Computed values

| Formula | System | Functional | Remark | Formation energy of the +1 charge state [eV] | Formation energy of the 0 charge state [eV] |
|---|---|---|---|---|---|
| V_O near an interface of HfO2/SiO2/Si(001) | 3.6 Å into the amorphous HfO2 from interface 3, the second interface of SiO2 with HfO2, at a site bonded to 3 Hf, Fermi level at the VBM of Si, against O2 molecules | DFT-r2SCAN | one site in one model; not checked against measurements | 6.24 | 6.57 |